First-principles data

[HSEsol] HgMgCs2F6 (P6_3/mmc): theoretical energy band gap = 4.00 eV
[r2SCAN+U] Mn2FeF7 (C2/m): mean atomic volume = 14.2 Å³ per atom